Computed values

initially bare GaN(10-10), after adsorbing 6.1 HCl per nm², 0.99 nm² cell by r2SCAN+rVV10 (remark: from a provisional projection) → average Cl–Ga ICOHP of added Cl bonded to 1 Ga -7.09 eV, mean Cl-Ga bond order (ICOBI) for added Cl bonded to 1 Ga 0.88
initially adsorbate-free β-Ga2O3(010) surface in a rearranged configuration, with O atoms replaced at an areal density of 0.7 nm⁻², each by 2 Cl, lateral cell area of 1.37 nm² by r2SCAN+rVV10 (remark: a rebuilt layer, which a real surface needn't reach; from a provisional projection) → average Cl–Ga ICOHP of added Cl bonded to 2 Ga -4.32 eV, mean Cl-Ga bond order (ICOBI) for added Cl bonded to 2 Ga 0.56